Crystal & Symmetry & System & Method & Relaxation volume change ΔV_rel on pairing [Å³] & Maximum host-atom displacement [Å] & q_Bader(Al) [e] & Closest Al-Mo contact [Å] & Distance of the aluminum atom from its nominal lattice position [Å] & q_Bader(P) [e] \\
\hline
Mo & Im-3m & Al-P pair (Al on Mo's site and P on Mo's site), 108-site supercell, 3.23 Å apart, on lattice sites 3.15 Å apart, sharing 4 host neighbours & r2SCAN & 0.2 & 0.05 & 1.04 & 2.74 & 0.06 & -1.02 \\